orthorhombic Gd7Ni2Te2 (space group Imm2) / Boltzmann equation in r²SCAN (remark: without scattering by electrons or spins; metallic, and in good metals electrons carry most of the heat; the lattice part leaves out scattering by electrons, so may be too high) / ratio of κ_L in the most conductive direction to that in the least conductive at room temperature (Boltzmann transport, r²SCAN) 1.47 / minimum over directions of the lattice thermal conductivity κ_l at room temperature from r2SCAN Boltzmann transport 1.30 W/m-K / average κ_L at room temperature (BTE, r2SCAN) 1.53 W/m-K / direction-averaged κ_L (r2SCAN, 300 K, 20 nm grains) 0.806 W/m-K
monoclinic MnAs2Se4 (space group C2/m) / Boltzmann equation in r²SCAN+rVV10 (remark: without scattering by spins) / ratio of κ_L in the most conductive direction to that in the least conductive at room temperature (Boltzmann transport, r²SCAN) 4.89 / minimum over directions of the lattice thermal conductivity κ_l at room temperature from r2SCAN Boltzmann transport 0.58 W/m-K / mean phonon thermal conductivity κ_ph at room temperature calculated using r2SCAN with van der Waals corrections 1.59 W/m-K
GaAl2P3 (space group Cc) / Boltzmann equation in r²SCAN / ratio of κ_L in the most conductive direction to that in the least conductive at room temperature (Boltzmann transport, r²SCAN) 1.13 / minimum over directions of the lattice thermal conductivity κ_l at room temperature from r2SCAN Boltzmann transport 35.44 W/m-K / mean relative phonon linewidth at room temperature (BTE, r2SCAN) 0.40 % / directionally averaged lattice contribution to the thermal conductivity at room temperature (DFT, r2SCAN) 37.9 W/m-K
orthorhombic Zr3RhO (space group Cmcm) / Boltzmann equation in r²SCAN (remark: without scattering by electrons; metallic, and in good metals electrons carry most of the heat; the lattice part leaves out scattering by electrons, so may be too high) / ratio of κ_L in the most conductive direction to that in the least conductive at room temperature (Boltzmann transport, r²SCAN) 1.48 / smallest principal value of the lattice thermal conductivity tensor at room temperature calculated with the r²SCAN functional 3.37 W/m-K / average κ_L at room temperature (BTE, r2SCAN) 4.32 W/m-K